Computed values

LiZn2GaO4 [Pmn21] was studied in DFT (r2SCAN), where its volume equals 11.3 Å³ per atom.
Cd4BeS5 [No. 82] was studied in r2SCANh, where its calculated least direct gap equals 2.64 eV, its calculated band gap with spin-orbit coupling equals 2.62 eV, its density equals 4.56 g/cm³ and its energy above competing phases equals 27 meV/atom.